Calculated properties

r2SCAN+D3(BJ) run on CH₆BF₄N₃ in R3m, No. 160 finished: electron band mass = 2.31 mₑ
r2SCAN+D4 run on Ga2SbPAs2 in P3m1 finished: near-Fermi-level density of states (DOS, window half-width ≈ 0.4 eV) = 0.247 states/eV per atom
DFT (PBEsol) run on Ti2Fe2RhPdAl2 in P-4m2 finished: ρ = 7.484 g cm⁻³, mean nearest-neighbour (NN) spacing = 2.560 Å, a = 4.191 Å, c lattice constant = 5.946 Å, mean distance between the palladium site and the 8 closest atoms = 2.576 Å
vdW-DF3-opt1 run on Pd₅P in Cmme, No. 67 finished: formation energy = -0.13 eV/atom
PET-OMat-S+D3(BJ) (machine-learned potential) run on W₄S₆TeSe in P1, No. 1 finished: compression modulus = 56 GPa
r2SCAN+D3(BJ) run on LiAuCl2 in R-3m (remark: doubtful: it includes the strain energy of another functional's geometry) finished: formation energy = -1.18 eV/atom
r2SCAN meta-GGA run on Mg₂Ga₂O₅ in P6₃/mmc, No. 194, at the lattice parameters of Mg₂In₂O₅ finished: electron band mass = 0.24 mₑ
r2SCAN+D3(BJ) run on Y₂TaN₃O in Immm, No. 71, under 15 GPa pressure finished: volume per atom = 12.6 Å³ per atom